near-interface oxygen vacancy in a-ZrO2/a-Al2O3, within a-Al2O3, 5.2 Å beyond interface 1, first shell of 3 Al by HISS (remark: one site in one model; a metastable level in HSE06; a nearby site is lower; a lower state of another sort isn't counted; a lower structure may be missing; the same calculation in HSE06 missed its lab check) → E(+2/+1) − EV, with EV of amorphous ZrO2 3.42 eV